DFT results

cubic V4GaS8(001) surface, film 14.4 angstroms in thickness / r²SCAN / magnetization M: 0.38 μ_B/atom
tetragonal ordered SrSe0.5S0.5(110) surface (space group #123), film 12.4 angstroms in thickness / LDA (remark: doubtful: it includes the strain energy of another functional's geometry) / E_surf: 0.55 J/m^2
rhombohedral ordered FeTe0.25S1.75 (space group #146) / PBEsol (remark: doubtful: it includes the strain energy of another functional's geometry) / formation enthalpy: -0.55 eV atom⁻¹
In5P4As (space group R3m), (11-20) surface, 8.5 Å film / LDA (remark: doubtful: it includes the strain energy of another functional's geometry) / E_surf: 0.73 J/m^2